The (1 1 1) face of cubic LuRu (space group Pm-3m, cubic) was studied in r²SCAN, where its surface energy per unit area equals 1.84 J/m².